Calculated properties

Nb (110) [Im-3m]/MgNb2O6 (100) [Pbcn] by r2SCAN+rVV10 (remark: this method failed a lab check: work of separation) → work of separation W_sep 2.57 J/m2
NiSi contact to ZnSe (001) by r2SCAN → interface energy per unit area 1.57 J/m2